We ran G0W0@ωB97X-D3(BJ)//ωB97X-D3(BJ) on gaseous guan (name: the neutral radical of the N,N'-diisopropyl-2-dimethylamidoguanidinato ligand) (remark: not checked against measurements) and found that its BE of occupied level 19 (levels counted from the highest, degeneracies grouped) is 15.7 eV, its BE of occupied level 20 (levels counted from the highest, degeneracies grouped) is 16.7 eV, its BE of occupied level 21 (levels counted from the highest, degeneracies grouped) is 17.5 eV, its BE of occupied level 22 (levels counted from the highest, degeneracies grouped) is 19.1 eV, its BE of occupied level 23 (levels counted from the highest, degeneracies grouped) is 19.6 eV and its BE of occupied level 24 (levels counted from the highest, degeneracies grouped) is 21.5 eV.

When gaseous Mo(iPr)Cl5 (name: pentachloro(isopropyl)molybdenum) is calculated with G0W0@ωB97X-D3(BJ)//ωB97X-D3(BJ) (remark: not checked against measurements), the BE of occupied level 19 (levels counted from the highest, degeneracies grouped) is 24.0 eV, the BE of occupied level 20 (levels counted from the highest, degeneracies grouped) is 24.8 eV, the BE of occupied level 21 (levels counted from the highest, degeneracies grouped) is 25.3 eV and the BE of occupied level 22 (levels counted from the highest, degeneracies grouped) is 26.3 eV.

We ran G0W0@ωB97X-D3(BJ)//ωB97X-D3(BJ) on gaseous MoF2Cl3 (name: trichlorodifluoromolybdenum) (remark: not checked against measurements) and found that its BE of occupied level 19 (levels counted from the highest, degeneracies grouped) is 37.2 eV.